PET-MAD-S 1.6 (machine-learned potential) gives CuSbS2 (copper antimony disulphide) (space group No. 12) a G_H of 15.85 GPa, a Young's modulus (Voigt–Reuss–Hill average) of 44.07 GPa, a Poisson's ratio (Hill) of 0.390, a longitudinal wave speed c_L in a polycrystal of 4.008 km s⁻¹, an isotropic aggregate V_S of 1.701 km s⁻¹ and a θ_D from the mean sound velocity of 214.9 K. When CuSbS2 (Pnma) is measured, the longitudinal speed of sound is 3.13 km/s (single crystal, ultrasound).
GGA-PBEsol predicts that intermetallic Ni4Mn3Al (space group No. 229) has an electronic density of states near the Fermi level (within about 0.2 eV) of 0.800 states/eV per atom, a spin polarization P close to the Fermi level of -43.54 %, a C11 of 161.5 GPa, a C12 of 174.7 GPa, a C44 of 123.1 GPa and a largest single-site spin moment (m_max) of 3.308 Bohr magnetons.
PET-OMat-S (machine-learned potential) predicts that intermetallic NiCu2Al (space group No. 166) has a lowest zone-center optical phonon frequency (negative if imaginary) of 93.49 1/cm.
MACE-MPA-0 (machine-learned potential) gives intermetallic Hf2VRh (space group No. 141) a G_H of 55.64 GPa, a Young's modulus (Voigt–Reuss–Hill average) of 146.6 GPa, a highest Gamma-point phonon wavenumber of the calculated cell of 185.8 1/cm, an E − E(P4/mmm order, 33% unlike pairs) of 3.133 meV/atom, a Poisson's ratio (Hill) of 0.317 and a longitudinal wave speed c_L in a polycrystal of 4.155 km s⁻¹.
GGA-PBEsol gives InGa4P2Bi3 (space group No. 160) a mean atomic volume of 27.9 Å^3/atom.
PBE+D3(BJ) predicts that SbNbC2 (space group No. 160) (remark: doubtful) has a mean electronic dielectric constant ε_∞ of 14.44 and a static refractive index n(0) averaged over directions of 3.800.
PET-MAD-S 1.6 (machine-learned potential) gives intermetallic TiTaCu6 (space group No. 25) (under +3.6% shear between [100] and [001]) a strain energy E_s of 2.029 meV/atom and a shear stress component of 1.416 GPa.
PET-OMAD-S (machine-learned potential) gives ZnCd2Se2Te (space group No. 156) a heat of formation of -0.52 eV atom⁻¹.
SevenNet-0 (machine-learned potential) gives YSc3InN5 (space group R3m) (remark: without LO-TO splitting) a maximum zone-center phonon frequency (no LO-TO splitting) of 622 1/cm.
GGA-PBE gives an isolated sheet of TaRe2S5Se (uniaxial strain ε_yy = +2.4%, y in-plane and ⊥ shortest lattice vector) an in-plane transverse strain of -0.773 %.
MACE-MPA-0 (machine-learned potential) gives Ga2AlPAs2 (space group No. 156) ([0001] axis strained uniaxially by +2.4%) a strain energy E_s of 4.900 meV/atom and a uniaxial stress σ (positive in tension) of 2.884 GPa.
PET-OMAD-S (machine-learned potential) gives the magnesium zinc oxide MgZn4O5 (space group No. 160) (-0.75% biaxial strain parallel to (0001)) a strain energy E_s of 1.012 meV/atom and a mean biaxial stress (tension positive) of -1.818 GPa.
r²SCANh predicts that the lanthanum gallium aluminum oxide La2GaAlO6 (space group No. 123) has a computed VBM–CBM gap of 4.77 eV.
DFT-LDA gives CsCl-type MnHg (space group Pm-3m) (-1.5% biaxial strain in the (111) plane) a net magnetization of 0.00 Bohr magnetons per atom.
DFT-LDA predicts that KRbGe2O3 (space group No. 166) has a conduction-band effective mass of 0.30 mₑ.
r²SCAN+rVV10 predicts that BN (boron nitride) (space group No. 187) (+2% biaxial strain parallel to (0001)) has a lowest zone-center optical phonon frequency (negative if imaginary) of 57.59 1/cm.
SevenNet-0 (machine-learned potential) gives the bismuth ruthenium oxide BiRuO3 (space group No. 161) (remark: doubtful: it relaxed to a cell whose proportions differ from the given one's by over 8%) a lowest zone-center optical phonon frequency (negative if imaginary) of 75.16 1/cm.
GGA-PBE gives a sheet of MoSe2 (+3% biaxial strain in its plane) a ⟨d_NN⟩ of 2.565 Å, a thickness between the outermost atoms of 3.683 Å, a minimum first-shell distance around Se of 2.526 Å and a d_max from Se to its first coordination shell of 2.697 Å.
r²SCAN+D3(BJ)-ATM gives the strontium calcium hafnium oxide SrCaHf2O6 (space group No. 65) a heat of formation of -3.65 eV atom⁻¹.
GGA-PBEsol gives the tantalum platinum silicide Ta3PtSi4 (space group No. 6) a unit cell dimension a of 5.039 Å, a b of 3.878 Å, a cell parameter along the c axis of 6.246 Å, a calculated density of 11.71 g/cm^3, a ⟨d_NN⟩ of 2.470 Å and a β (conventional cell) of 98.86 degrees.
PBE+U predicts that Fe5CdO8 (space group I-4m2) has a unit cell dimension a of 6.123 Å and a cell parameter along the c axis of 8.833 Å.
GGA-PBEsol gives Si2COS (space group No. 9) ([010] axis strained uniaxially by -1.6%) a unit cell dimension a of 9.346 Å, a b of 6.076 Å, a cell parameter along the c axis of 5.453 Å, a calculated density of 2.497 g/cm^3, a ⟨d_NN⟩ of 1.783 Å and a minimum first-shell distance around O of 1.641 Å.
rev-vdW-DF2 predicts that an isolated sheet of HgSiS3 (remark: doubtful) has a work function Φ of 5.23 eV.
GGA-PBE gives HfSiC2 (space group No. 160) ((0001) biaxial strain, ε_∥ = +2.25%, ε_⊥ = 0) a lowest zone-center optical phonon frequency (negative if imaginary) of 141.0 1/cm, a mean electronic dielectric constant ε_∞ of 11.53 and a static refractive index n(0) averaged over directions of 3.395.